Calculated properties

| crystal | space group | case | functional | result |
|---|---|---|---|---|
| Ga2O3 (gallia) | C2/m, monoclinic | monoclinic β-Ga₂O₃ type, a > c > b, β = 104°, under uniaxial compressive stress along [100] | r2SCAN | shortest Ga–O bond length at peak stress among bonds present in the unstrained crystal 1.84 Å; largest separation of initially neighbouring gallium and oxygen atoms at the highest stress reached 2.05 Å |
| gaseous Ga(OMe)3⁺ | - | doublet, rearranged, cation of: trimethoxogallium | ωB97X-D3(BJ) | shortest gallium–oxygen distance 1.724 Å |
| gaseous Ga(OiPr)2⁻ | - | singlet, anion of: diisopropoxogallium | ωB97X-D3(BJ) | length of the shortest bond between central Ga and ligand O 1.902 Å; longest Ga–O distance from the central atom to a ligand 1.934 Å; θ_O-Ga-O 96 ° |